Cd3SSe2 [Cc] by Stillinger-Weber (force field) => mean atomic volume 26.7 A^3/atom
zirconium nitride bromide (ZrNBr), two-dimensional structure by PW91 => IP 6.29 eV
V2SSeTe2 [No. 156] by rev-vdW-DF2 => mean density of states in a window of roughly ±0.2 eV centred on E_F 0.745 states/eV per atom, near-E_F spin polarization -30.81 %, largest local spin magnetic moment μ_spin 0.825 Bohr magnetons
AlGa5P3As3 [No. 6], ε_biax = +2.4% in the (010) plane by DFT-PBE => longest As–neighbour distance in the first coordination sphere 2.537 Å, perpendicular strain ε_⊥ along the (010) normal -1.067 %
Zr3Au4 [R-3] by DFT-r2SCAN => ΔE_f -0.56 eV/atom
NiMg3C4 [No. 71] by DFT-PBEsol => mean atomic volume 10.5 A^3/atom
Ge2TeSe [R3m], -3% biaxial strain in the (0001) plane by DFT-PBE => mean atomic volume 25.3 A^3/atom
MoW3Se6Te2 [No. 156], ε_biax = -1.5% in the (0001) plane by DFT (LDA) => computed direct gap E_g,dir 1.321 eV
SnSi9 [No. 119] by HSEsol => computed electronic band gap 0.78 eV
GaIn3Se4 [No. 156] by SevenNet-l3i5+D3(BJ) (machine-learned potential) => Voigt–Reuss–Hill shear modulus 11.33 GPa, Hill-averaged Young's modulus 29.95 GPa, c11 61.82 GPa, c12 31.46 GPa, c13 11.55 GPa, c33 36.02 GPa
PbSnO2 [No. 8] by HSE06@PBE => computed direct gap E_g,dir 2.453 eV
Mn4SeTe3 [No. 99], ε_biax = -1% in the (001) plane by r2SCAN+rVV10 => largest local spin magnetic moment μ_spin 3.990 Bohr magnetons
cadmium(II) sulfide (CdS), two-dimensional structure by PBE0@PBE => computed electronic band gap 2.33 eV
CuPt-ordered In2AsSb by DFT-PBE (remark: doubtful) => mean density of states in a window of roughly ±0.2 eV centred on E_F 0.045 states/eV per atom
scheelite-type strontium molybdate [No. 88] by HSE06@PBE => computed electronic band gap 5.52 eV
GaRb3P2 [No. 15], at the lattice parameters of K3GaP2 by PBE+D3(BJ) => computed electronic band gap 1.15 eV